At the HSE06//r²SCAN+rVV10 level, the removal of one surface atom as SiCl(g) on Cl-exchanged Si(100)-(2×1):H (one H per dimer atom) with 0.8 H per nm² converted to Cl (surface unit cell of 1.18 nm²) (remark: not checked against measurements; an upper bound) shows a minimum removal energy over the sites sampled, any ligands coming from the surface of 6.18 eV.
At the CCSD(T)//ωB97X-D3(BJ) level, the gas-phase ion-pair formation e⁻ + SiMe(OSiH3) → SiMe⁺ + SiH3O⁻ + e⁻ (remark: not checked against measurements) shows a thermodynamic energy threshold E$_{thr}$ at 0 K of 9.20 eV.
At the PBEsol + Boltzmann transport with a constant relaxation time level, ScRuGe (P$\bar{6}$2m) (geometry optimized at the r²SCAN level) (remark: the same calculation in r2SCAN missed its lab check on Hall coefficients for a constant mean free path; the mean Hall coefficient's sign depends on the scattering that is assumed; so anisotropic that a polycrystal's value can lie far from the mean; numerically unsure, as it hardly conducts in one direction) shows an ordinary Hall coefficient for B ∥ a and ω$_{cτ}$ ≪ 1 at 295 K (R$_{H}$ < 0 for electrons) of 4.07 ×10⁻¹⁰ m³/C, an ordinary Hall coefficient R$_{0}$ in the low-field limit (T = 295 K, H ∥ c, negative for electrons) of 51.4 ×10⁻¹⁰ m³/C and an ordinary ⟨R$_{H}$⟩ (295 K, B → 0, orientation average) of 19.9 ×10⁻¹⁰ m³/C.
At the HSE06+rVV10 on r²SCAN+rVV10 geometries level, single Mg atom on a pristine 2D GaSe sheet, one monolayer thick and freestanding (remark: not checked against measurements; a trap on the path costs more to leave) shows a through-sheet diffusion barrier from where the atom lands of 1.71 eV.
According to r²SCAN, a free-standing [001] NW (diameter 0.44 nm) of PtSi (Pnma) (6 atoms/cell, cell formula Pt$_{3}$Si$_{3}$) has a broken-bond fraction of the ideal bulk-truncated structure (bulk bonds ≤ 2.9 Å) of 58 % and a fraction of atoms with CN < CN_bulk in the ideal bulk-truncated structure of 100 %.
At the HSE06 on r²SCAN+rVV10 geometries level, a vacuum-separated HfO$_{2}$ (110) slab containing 2 cation planes and constructed from the tetragonal structure (space group P42/nmc) (orientation given in the axes of a 3.6 × 3.6 × 5.2 Å cell, both faces clean, constrained to its original symmetry) (remark: this method missed its lab check; keeps its phase only while its symmetry is held; the k-mesh can miss a band edge) shows a bulk-referenced ionization potential (average of the two surfaces) of 8.40 eV.
According to r²SCAN, a Zr antisite on the Al site (ZrAl) in Zr$_{4}$Al$_{3}$ (P6/mmm) has an Ω$_{rel}$ (supercell size: 112 sites) of 10.1 Å^3.
At the r²SCAN+rVV10 level, I41/amd TiO$_{2}$ (anatase) as a freestanding (100) slab 8 cation layers thick (+2% in-plane biaxial strain, unpassivated) (remark: not checked against measurements) shows an effective coordination number (ECoN) of cation layer 1, counted from the surface (average of the two surfaces) of 4.5, an effective coordination number (ECoN) of cation layer 2, counted from the surface (average of the two surfaces) of 5.5, an effective coordination number (ECoN) of cation layer 3, counted from the surface (average of the two surfaces) of 5.9 and an effective coordination number (ECoN) of cation layer 4, counted from the surface (average of the two surfaces) of 5.9.
At the r²SCAN+rVV10 level, imidazole adsorbed on bare Cu(111) (0.88 nm² cell) shows a change in the cell's dipole moment on adsorption (positive if its positive end points outward) of 1.04 e Å, an adsorbate-induced work function shift of -2.14 eV, a zero-point vibrational energy correction to E$_{ads}$ of 0.04 eV and an adsorption entropy ΔS$_{ads}$ at 250 °C and 1 bar, harmonic approximation of -159 J/(mol K).
According to DD-r²SCAN, interstitial Li in beta-Ga2O3 (C2/m) (in its lowest form at each charge) (remark: not checked against measurements) has an Ω$_{rel}$ for q = +1 with E$_{F}$ at the valence-band maximum of 5.6 Å^3, a relaxation volume in charge state +1 with the Fermi level at the conduction band minimum of 12.8 Å^3, a sensitivity of the defect formation energy to biaxial tensile strain in the (001) plane, charge state +1, electron chemical potential at the VBM of -149 meV/% and a first derivative of the defect formation energy with respect to tensile strain, [100] uniaxial stress, q = +1, Fermi level pinned at the top of the valence band of -98 meV/%.
According to transition-state theory on rev-vdW-DF2//r²SCAN+rVV10, the reaction HfCl4 → HfCl3* + Cl* (with further changes of bonds) on bare NiSi(010), in the setting Pnma, whose b is the shortest axis (1.13 nm² cell, gas at 10 Pa) (remark: this method missed its lab check on sticking probabilities; includes a rearrangement of the surface; the slab has a lower form) has an activation energy of the reaction from the adsorbed state, from the local Arrhenius slope at 250 °C of 0.38 eV, a decadic logarithm of the rate coefficient in s⁻¹ for reaction out of the adsorbed state at 250 °C of 9.6 and a log10 of the forward rate per site in s⁻¹ at 250 °C, ignoring the reverse reaction of 4.1.
According to RPBE ΔSCF on r²SCAN+rVV10 geometries, a C atom (in CHO2; bonded to H and 2 O) of reacted HCOOH (split into CHO2 (on Mo) and H (on O)) on (110) surface of molybdenum with a 2×1 superstructure of oxygen in threefold hollows at half-monolayer coverage (adsorption density 0.89 nm⁻²) (remark: not checked against measurements; other products may be lower) has a C 1s core-level shift relative to C bonded to H and 2 O in gas-phase HCOOH, with the work function of the adsorbate-free surface added of -3.70 eV.
According to transition-state theory on rev-vdW-DF2//r²SCAN+rVV10 (no better than guessing on published processes), the initial uptake of tricarbonyl(trimethylenemethane)ruthenium after the inhibitor benzaldehyde (100 Pa; a layer with a one-molecule gap in each cell wherever it stays) on bare Ru(0001) versus methylated amorphous SiO2 (a model of SiOCH), with 2.8 Si-CH3 and 1.4 OH per nm² (precursor at 10 Pa) (remark: this method missed its lab check on sticking probabilities; first steps on ideal surfaces, not a film's selectivity; one patch of a glass that a learned potential made; the slab may have a lower form; this approach missed its lab check on selectivity; uptake on Ru(0001) may be too high; uptake on SiOCH is rough) has a log10(R_Ru(0001)/R_SiOCH) for uptake at 150 °C of 7.1.
According to rev-vdW-DF2//r²SCAN+rVV10, the reaction O-H* + MoF6 → O-MoF5* + HF at a full inhibitor layer of ethanol (bound by EtOH + OH* → C2H5O* + H2O; 3.4 per nm²) on amorphous SiO$_{2}$ surface bearing 4.1 OH groups per nm² (1.45 nm² surface unit cell) (remark: not checked against measurements; one patch of a glass that a learned potential made; the slab has a lower form) has a transition-state energy relative to the separated reactants of 1.31 eV, an E$_{a}$ from the adsorbed state of 1.61 eV, a final-state energy with products adsorbed, relative to reactants at infinite separation of 0.32 eV and an overall reaction energy, separated reactants to separated products of 0.62 eV.
According to r²SCAN on HSE06 geometries, F at a substitutional site (FC) in diamond (C) (charge 0, spin 3/2, about C3v symmetry, nucleus: C with 4 C at 1.53 to 1.55 Å, 2.32 Å from the atom with the most spin, mean of 6 alike) (remark: a state with opposed spins is lower; not HSE06's ground state; in a test radical the isotropic part was over 25% off the all-electron value) has an isotropic ¹³C hyperfine coupling constant of 14.1 MHz and a ¹³C anisotropic hyperfine parameter b (A∥ = a + 2b) of 1.53 MHz.
At the r²SCAN+rVV10 level, an MFM capacitor at V = 0 (film: Pca21 HfO$_{2}$ (001), both electrodes: Mo (110)) (8 cation planes thick, bcc Mo strained to fit the film, abrupt single-domain model, polarization counted from cubic fluorite, planes counted from the interface that the polarization points away from) (remark: not checked against measurements) shows an average cation Bader charge in cation layer 7 of 2.65 e and an average cation Bader charge in cation layer 8 of 2.29 e.